First-principles data

We ran one-shot HSE06 on r²SCAN+rVV10 orbitals and geometries on an M-phase (P21/c) Hf₀.₅Zr₀.₅O₂ (001) film with 6 layers of metal ions and vacuum on both sides (Hf and Zr in alternate planes, 2×1 cell, bare, doped with 1 Ti for Hf per 53 Å² cell, dopants in the middle layers) (remark: not checked against measurements) and found that its energy of solution of rutile TiO₂ with formation of monoclinic HfO₂ is 0.286 eV per Ti.

When a free-standing (111) film of 6 cation layers cut from monoclinic (P21/c) HfO2 (bare, doped with 1 Ti for Hf per 49 Å² cell, dopants in the outermost cation layer) is calculated with LDA on r²SCAN+rVV10 geometries (remark: not checked against measurements), the energy of solution of rutile TiO₂ with formation of monoclinic HfO₂ is -0.043 eV per Ti and the change in the vacuum level difference across the slab relative to the undoped slab (surface closer to the dopants minus surface farther away) is 0.23 eV.